Calculated properties

formula & space group & case & theory & computed lowest direct bandgap [eV] \\
\hline
Bi$_{4}$NO$_{4}$Br & C2/m & lattice parameters set to Bi$_{4}$NO$_{4}$I values & DFT (LDA) & 0.372 \\